Simulation summary

Crystal  Case  Functional  Remark  Gibbs energy of reaction at 25 °C [kJ/mol]
the aqueous reaction HF + SiH2(OH)(GeH3) → SiH2F(GeH3) + H2O  undissociated molecules at 1 mol/L in pure water, no explicit solvent  ωB97M-V/C-PCM//B3LYP-D4  checked against only a few measurements  -28.1
the aqueous reaction SiF3(CH2CH3) + HF → CH3(CH3) + SiF4  undissociated molecules at 1 mol/L in pure water, no explicit solvent  PBE0-D3(BJ)/SMD//B3LYP-D4  checked against only a few measurements; the continuum hydrates HF too weakly  -95.3
the aqueous reaction S(O)2(OH)(OOH) + SiH(OH)2(SiH3) → H2SO4 + SiH(OH)2(OSiH3)  undissociated molecules at 1 mol/L in pure water, no explicit solvent  r2SCAN-D4/SMD//B3LYP-D4  checked against only a few measurements  -553.9
aqueous-phase reaction between HF and Si(NH2)3(NHSi(OH)3) producing Si(NH2)4 and SiF(OH)3  1 M undissociated species in pure water, implicit solvent only  ωB97M-V/C-PCM//B3LYP-D4  checked against only a few measurements  -70.7